DFT results

[SevenNet-0 (machine-learned potential)] ZrAlMo4N6 (#164): formation energy = -0.65 eV per atom
[r2SCAN+rVV10] Sn4SSeTe2 (#6): formation energy = -0.37 eV per atom
[GGA-PBE] ZnTiRh2 (#225): formation energy = -0.77 eV per atom
[r²SCAN] YScAlN3 (Imm2) (remark: doubtful: it includes the strain energy of another functional's geometry): formation energy = -1.64 eV per atom
[PBEsol+SOC] Ga4TeSeS2 (#6) (remark: doubtful: it includes the strain energy of another functional's geometry): formation energy = -0.43 eV per atom
[PW91] Li2TaNbP2I2 (#187) (remark: doubtful: it includes the strain energy of another functional's geometry): formation energy = -0.42 eV per atom
[WC] Sc5AlN6 (R32) (remark: doubtful: it includes the strain energy of another functional's geometry): formation energy = -1.79 eV per atom
[PET-OMAD-S (machine-learned potential)] Ag3Cu3Sn2 (Pm): formation energy = 0.01 eV per atom
[r²SCAN] Ba2SbTaO6 (P4/mmm): formation energy = -2.71 eV per atom
[GGA-PBE] Sn6C5Ge (#157): formation energy = 0.74 eV per atom
[r2SCAN+rVV10] FePtNi2 (#225) (remark: doubtful: a missing or small moment may come from starting with too little spin, or none): formation energy = 0.38 eV per atom
[GGA-PBE] Li2Au3H6 (#12): formation energy = 0.03 eV per atom